First-principles data

compound, system, theory, remark, harmonic vibrational wavenumber ν̃ [cm⁻¹]
Si(100)-(2×1):H with one H bonded to each Si of every dimer, "band of the rock of CH3 bonded to C (mixed with the N-C stretch of CH3 bonded to N; the lower in wavenumber of 2 such; one mode per cell) at the reacting site after the step Si-H* + Hf(NEtMe)4 → Si-NEtMe* + HfH(NEtMe)3, computational cell 1.2 nm² in area", r2SCAN+rVV10, the product may have lower forms, 1017
amorphous SiO2 with 4.1 OH per nm², "loss peak (mostly the antisymmetric deformation of CH3 bonded to N; the lower in wavenumber of 2 such) in the infrared difference spectrum (after less before, reacting groups only, field normal to the surface, 20 cm-1 line width) of the step O-H* + O-Hf(C5H5)(NMe2)2* → (O)2Hf(C5H5)(NMe2)* + HNMe2 (earlier: HfCp(NMe2)3 binds at O-H and loses NMe2 as HNMe2), 1.5 nm² cell", r2SCAN+rVV10, "such values missed their lab check in r2SCAN+rVV10; one small patch, and a learned potential made the glass; the product may have lower forms", 1444